DFT results

HSE06 predicts that BaSr2CrF8 (P-1) has a net magnetic moment of 0.3 μB/atom. r²SCAN gives the (101) surface of FeIn2Se4 (I-42m) (15.4 Å film) a net magnetic moment of 0.6 μB/atom. r²SCAN predicts that Fe3Ni (R-3m) has a net magnetic moment of 2.3 μB/atom. GGA-PBEsol gives a thin (0001)-oriented layer of MnIr2Al4 (~13 Å thick, indexed on the ordered crystal's axes, outermost Al replaced by In) a net magnetic moment of 0.4 μB/atom.